| Crystal | Case | Functional | Remark | Core-level C 1s binding-energy shift (relative to C bonded to 2 H, O and C in gaseous Hf(OEt)4) [eV] | Initial-state part of the C 1s shift (relative to C bonded to 2 H, O and C in gaseous Hf(OEt)4) [eV] | Final-state (screening) part of the C 1s shift (relative to C bonded to 2 H, O and C in gaseous Hf(OEt)4) [eV] |
|---|---|---|---|---|---|---|
| SiO₂(101) (α-cristobalite, single SiOH: 4.9 nm⁻²) | C atom (in C4H11HfO2; bonded to 2 H, O and C; one of 2 alike) of the adsorbed product of the step O-Hf(OEt)3* → O-HfH(OEt)2* + MeCH=O (earlier: Hf(OEt)4 monomer binds at O-H and loses OEt as EtOH), adsorbed at an areal density of 0.61/nm² | r2SCAN ΔSCF on r2SCAN+rVV10 geometries | not checked against measurements; the product may have lower forms | 0.04 | 0.47 | -0.43 |